formula, space group, theory, remark, energy of mixing from YCuC and LuCuC in the P42/mmc structure [meV/atom]
Cu2LuYC2, "Fmmm, No. 69", LDA+SOC, doubtful: it includes the strain energy of another functional's geometry, 3.884